* host-network oxygen near the interface of a-InGaZnO₄ covered by a-SiO₂ (model 2), 6.6 Å into the amorphous InGaZnO4 from interface 1, total charge +1, reaction: O-H → H on another O, sought towards the channel's middle: r2SCAN (remark: one path at one site in one model; only H's modes are counted; not checked against measurements) zero-point correction to the forward barrier (with hydrogen) -0.134 eV, zero-point correction to the forward barrier (with deuterium) -0.095 eV, zero-point correction to the reverse barrier (with hydrogen) -0.115 eV, zero-point correction to the reverse barrier (with deuterium) -0.081 eV, zero-point correction to the reaction energy (with hydrogen) -0.019 eV, zero-point correction to the reaction energy (with deuterium) -0.013 eV